β-Si<sub>3</sub>N<sub>4</sub>(10-10) with 0.8 HBr/nm² adsorbed on the bare surface, 1.32 nm² cell by r2SCAN+rVV10 (remark: a rebuilt layer, which a real surface needn't reach; from a provisional projection) => mean H-N ICOHP (added H bonded to 1 N) -8.62 eV, mean H-N bond order ICOBI (added H bonded to 1 N) 0.81
gallium zinc oxide (amorphous, 1 Ga per 5 Zn), mean spectrum of 8 random O atoms, defect-free, quenched sample 1, 1 eV broadening, energy scale calibrated to ZnO's measured peak by r2SCAN with a full core hole (remark: not checked against measurements; a learned potential made the glass) => peak cross-section of the O K-edge absorption (the only peak) 1.07 Mb
initially bare Si(100), with buckled dimers (p(2×2)), after adding 13.5 F per nm², one impact of a neutral 25 eV H atom, incident along the normal, on a line that passes 0.72 Å from F 1.0 Å above the top and 1.81 Å from Si 0.2 Å below the top, slab at 0 K, at the moment of the greatest force on the projectile by DFT (r2SCAN) (remark: not checked against measurements; one trajectory, not a mean) => potential energy (relative to the slab at rest and the projectile far away) 14.81 eV
bilayer of GaSe-type GaInSe2 (Se-Ga-In-Se from the bottom) on SnSe2 sliding from AbC AbbA to AbC BccB stacking, sites lettered from the bottom, anions in capitals, strained to a common lattice by HSE06-D3(BJ) on r2SCAN+rVV10 geometries (remark: not checked against measurements) => change in the electrostatic potential step (vacuum above minus below) 12.7 mV, switchable 2D polarization (half the magnitude of the change in the vertical dipole per area) 0.056 pC/m
fluorinated monoclinic HfO2(001), with 7.6 bridging F per nm², N atom (bonded to 2 H and N, and to Hf of the surface; donating an H bond to F; one of 2 alike) of intact adsorbed N2H4, coverage 0.95 per nm² by PBEsol ΔSCF on r2SCAN+rVV10 geometries (remark: its lab check passed, but had no case like this; one of several forms of this termination; the surface is metastable, as it has a lower form) => core-level N 1s binding energy (from the vacuum level of the adsorbate-free surface, calibrated to one measured line) 407.07 eV
reaction Co(acac)3* → Co(CH3C(O)CC(CH3)O)(acac)2* + H* on Co/Si-terminated CoSi2(110), acac: acetylacetonate by RPBE//rev-vdW-DF2 (remark: this method puts whole depositions too far uphill) => reaction energy (each species adsorbed separately) -0.85 eV
amorphous oxide with a metal composition of In:Ga:Zn = 2:1:2, O atom (of those within 4 Å) whose 1s level changes most at an O vacancy holding two H (charge 0) by HSE06 ΔSCF on r2SCAN geometries (remark: not checked against measurements; a learned potential made the glass; some sites include a lasting rearrangement of the glass) => core-level O 1s binding-energy shift (relative to its element's mean in the defect-free film, mean over 7 sites) -0.07 eV, core-level O 1s binding-energy shift (relative to its element's mean in the defect-free film, lowest of 7 sites) -0.79 eV, core-level O 1s binding-energy shift (relative to its element's mean in the defect-free film, highest of 7 sites) 0.75 eV, scatter (1σ) of the core-level O 1s binding-energy shift (over 7 sites) 0.52 eV
an O vacancy near the interface of amorphous Al2O3 on SnO(001), 1.1 Å into the amorphous Al2O3 from interface 1 by TASK (remark: one site in one model; one charge is only metastable; the same calculation in HSE06 missed its lab check) => transition level above valence band of SnO (+1/0) -0.54 eV
dissociation of adsorbed H<sub>2</sub> into 2 adsorbed H on Ir(111) precovered with 2.5 N,N'-dimethylacetamidinate per nm², 1.61 nm² cell, Me-amd: N,N'-dimethylacetamidinate by optB88-vdW//rev-vdW-DF2 (remark: the same calculation in rev-vdW-DF2 missed its lab check on clean surfaces' barriers; the saddle is mainly another motion than the bond's breaking; the clean surface's cell may differ in width; the clean surface's value is doubtful) => energy of the transition state less that on the clean surface, both relative to the gas 0.12 eV
InGaZnO<sub>4</sub>, oxygen recoil atom, layered, Ga/Zn-ordered structure, axes b < a < c, bonded to 2 Ga and 2 Zn, 182-atom cell at 0 K, kicked about 3° off the line of one of its bonds, away from that neighbour, 62° from pointing at a bonded neighbour, 102° from the c axis, on a line that passes 1.0 Å from the O atom 4.2 Å ahead, one trajectory after a recoil of 15.7 eV by r2SCAN molecular dynamics (remark: may be off, as a trajectory didn't conserve energy well; may depend on the k-points and the cell's size) => potential energy over the perfect crystal's (at 2.45 fs) 0.73 eV, potential energy over the perfect crystal's (at 4.09 fs) 1.57 eV, potential energy over the perfect crystal's (at 5.75 fs) 2.39 eV, potential energy over the perfect crystal's (at 8.34 fs) 3.36 eV, potential energy over the perfect crystal's (at 12.9 fs) 4.82 eV, potential energy over the perfect crystal's (at 18.87 fs) 7.43 eV
amorphous oxide with a metal composition of In:Ga:Zn = 2:1:3, O atom (bonded to 1 In and 2 Ga; 3.04 Å from the defect) at an O vacancy (charge 0; the missing O was bonded to 1 Ga and 3 Zn; nearest metals Ga at 1.6 Å, Zn at 1.7 Å, Zn at 1.9 Å, Zn at 2.4 Å and Zn at 3.4 Å) by LAK on r2SCAN geometries (remark: such values missed their lab check; a learned potential made the glass) => quadrupole coupling C_Q of ¹⁷O 3.66 MHz
(101) surface of α-cristobalite SiO<sub>2</sub> with 4.9 Q³ silanols/nm², band of the bend of OH bonded to Si (mixed with the Si-O stretch of OH bonded to Si; the lower in wavenumber of 2 such; one mode per cell) at the reacting site after the step O-H* + SiMe3(OMe) → O-SiMe2(OMe)* + CH4, 1.6 nm² cell by DFT-PBEsol (remark: not checked against measurements; the product may have lower forms) => infrared intensity (per cell, field normal to the surface) 47 km/mol